First-principles data

Calculations on Ca$_{2}$SnO$_{4}$ in Pbam, #55 with r²SCAN with spin–orbit coupling yield a valence spin splitting of 0.00 meV, a valence spin splitting coefficient α of 0.00 eV Å, a conduction spin splitting of 0.00 meV and a conduction spin splitting coefficient α of 0.00 eV Å.
With r²SCAN with spin–orbit coupling, we obtain for C14H20N2S2 in P-1 a valence spin splitting of 0.00 meV, a valence spin splitting coefficient α of 0.00 eV Å, a conduction spin splitting of 0.00 meV and a conduction spin splitting coefficient α of 0.00 eV Å.
With r²SCAN with spin–orbit coupling, we obtain for Sr$_{2}$Cu$_{2}$HfS$_{5}$ in C2/m, #12 a valence spin splitting of 0.00 meV, a valence spin splitting coefficient α of 0.00 eV Å, a conduction spin splitting of 0.00 meV and a conduction spin splitting coefficient α of 0.00 eV Å.
Calculations on Li₂SrSiTe₄ in I4̄2m with r²SCAN with spin–orbit coupling yield a valence spin splitting of 0.00 meV, a valence spin splitting coefficient α of 0.10 eV Å, a conduction spin splitting of 0.00 meV and a conduction spin splitting coefficient α of 0.05 eV Å.